Computed values

2H-germanium, [1-100] axis strained by +2%, remaining dimensions unchanged by vdW-DF3-opt2 → strain energy 3.315 meV atom⁻¹, uniaxial stress σ (positive in tension) 2.388 GPa
ditantalum pentoxide (space group #65), applied [100]–[010] shear of +1.8% by PET-OMat-S (machine-learned potential) → strain energy 0.251 meV atom⁻¹, τ 0.281 GPa
TiGeSi2O8 (space group #71), (001) in-plane biaxial strain of +0.8% by PBEsol → strain energy 2.663 meV atom⁻¹, average in-plane normal stress (+ tensile, − compressive) 5.910 GPa
Ga2SiS (space group #122), +2% [100] uniaxial strain by PET-OMat-S (machine-learned potential) → strain energy 1.874 meV atom⁻¹, uniaxial stress σ (positive in tension) 1.365 GPa
Sr3Ca5As4 (space group #5), applied [010]–[001] shear of +3.38% by rev-vdW-DF2 → strain energy 1.803 meV atom⁻¹, τ 0.672 GPa
4H-zinc monosulfide (space group #186), +2.4% [11-20] uniaxial strain by AM05 → strain energy 3.149 meV atom⁻¹, uniaxial stress σ (positive in tension) 2.206 GPa
VPd2Au (space group #123), -1.5% [100] uniaxial strain by HSE06 (remark: doubtful) → strain energy 0.494 meV atom⁻¹
InBN2 (space group #115), [001] axis strained by +3%, remaining dimensions unchanged by MS2 → strain energy 11.58 meV atom⁻¹, uniaxial stress σ (positive in tension) 12.88 GPa
Fr2AgGaF6 (space group #225), (111) in-plane biaxial strain of -1.5% by PBEsol → strain energy 1.716 meV atom⁻¹, average in-plane normal stress (+ tensile, − compressive) -1.071 GPa
Ca3S2Se (space group #164), (10-10) in-plane biaxial strain of -2.4% by r2SCAN → strain energy 11.26 meV atom⁻¹, average in-plane normal stress (+ tensile, − compressive) -3.123 GPa
chalcopyrite-type zinc silicon diphosphide, -1% [110] uniaxial strain by PBEsol → strain energy 0.841 meV atom⁻¹, uniaxial stress σ (positive in tension) -1.446 GPa
Ag5Sn (space group #189), (0001) in-plane biaxial strain of +1% by r2SCAN (remark: doubtful) → strain energy 1.833 meV atom⁻¹